DFT results

[r2SCAN meta-GGA] aluminum nitride (P63mc), substitutional Be on the Al site at a mixed-type threading dislocation with b = a + c, slip vector 1/3⟨11-23⟩, slip plane (1-100), line sense [0001], minimum-energy core found, single defect in a cell 10.0 Å long along the line: d_min(Be–X) in bulk, X = any neighboring atom, charge state -1 = 1.82 Å, Löwdin atomic charge on Be in the bulk (q = -1) = 1.57 e